With DFT-HSE06, we obtain for a Co substitutional on Pd (CoPd) (next to 2 Au and 10 Pd) in AuPd7 (Fm-3m, No. 225) (14.3% Co doping) a DOS within ~0.4 eV of EF of 0.514 states/eV per atom and a largest local spin magnetic moment μ_spin of 2.625 μB. With HSEsol, we obtain for NSc8Se7 (Fmmm, No. 69) (two solute atoms near each other) a DOS within ~0.4 eV of EF of 0.454 states/eV per atom. With DFT-PBEsol, we obtain for a Zn substitutional on Si (ZnSi) in Co2FeSi (Fm-3m, No. 225) (1/8 substitution) a DOS within ~0.4 eV of EF of 0.965 states/eV per atom, a near-EF spin polarization of -60.56 %, a net spin magnetic moment per cell of 42.43 μB and a largest local spin magnetic moment μ_spin of 2.765 μB. Calculations on a neutral Hf vacancy (site 3 of 3) in MgHf3Pd4 (P4/mmm) (32-atom cell) with DFT (LDA) yield a DOS within ~0.4 eV of EF of 0.735 states/eV per atom.